hybrid DFT (HSE06) run on 3C-silicon carbide, Ni dopant on a Si site (NiSi) finished: nearest-neighbour Ni–C distance, charge state +2 = 1.89 angstrom, off-center displacement of Ni (charge state +2) = 0.02 angstrom, nearest-neighbour Ni–C distance, charge state +1 = 1.91 angstrom, off-center displacement of Ni (charge state +1) = 0.03 angstrom, nearest-neighbour Ni–C distance, charge state 0 = 1.95 angstrom, off-center displacement of Ni (charge state 0) = 0.02 angstrom